| Compound | Case | Theory | Principal component of A(¹⁴N) with the smallest absolute value [MHz] | Principal component of A(¹⁴N) with the second-largest magnitude [MHz] | Largest-magnitude principal component of the nitrogen-14 hyperfine interaction [MHz] | Core spin-polarisation contribution to the ¹⁴N Fermi contact term [MHz] |
|---|---|---|---|---|---|---|
| wurtzite aluminum nitride | pair made of Li at the Al position and Ga at the Al position (Li_Al–Ga_Al), charge -1, spin 1/2, about Cs symmetry, nucleus: N with 3 Al at 1.82 to 1.84 Å and 1 Li at 1.95 Å, 3.36 Å from the atom with the most spin | hybrid DFT (HSE06) | 0.35 | 0.36 | 4.05 | -1.10 |